amorphous HfO2 surface bearing 6.7 OH groups per nm², reaction O-H* + HfCp(OMe)3 → O-Hf(OMe)3* + CpH (HfCp(OMe)3 = (cyclopentadienyl)trimethoxohafnium), 1.19 nm² surface unit cell
functional: ωB97M-V//r²SCAN+rVV10
remark: r2SCAN+rVV10 missed its lab check on barriers; one patch of a glass that a learned potential made
energy barrier with respect to the adsorbed state: 1.51 eV
transition-state energy referenced to the reactants at infinite separation: -1.51 eV

gas-phase reaction TaMe → Ta + Me
functional: a collision-limit estimate on ωB97M(2)//PBE0-D3(BJ)
remark: not checked against measurements; spin-orbit coupling is treated only roughly
log10(k∞,max/s⁻¹) at 200 °C: -8.5
log10(k∞,max/s⁻¹) at 300 °C: -4.3
log10(k∞,max/s⁻¹) at 400 °C: -1.4